First-principles data

We ran SevenNet-0 (machine-learned potential) on monoclinic Ti₂Nb₆C₄AsP₃ in Cm, No. 8 and found that its formation energy is -0.8 eV/atom.